Computed values

monoclinic La<sub>2</sub>Ti<sub>2</sub>O<sub>7</sub>
functional: r2SCAN+D3
formation energy: -3.7 eV/atom

K<sub>2</sub>S (#225)
functional: vdW-DF2
formation energy: -1.3 eV/atom
measured: formation enthalpy = -376 kJ/mol (298 K)

Na<sub>3</sub>VB<sub>6</sub>O<sub>13</sub> (#19)
functional: revPBE
remark: it relaxed far from the starting structure
formation energy: -2.3 eV/atom

chalcopyrite CuInSe<sub>2</sub> (#122)
functional: BLYP
formation energy: -0.5 eV/atom
measured: formation enthalpy = -200 kJ/mol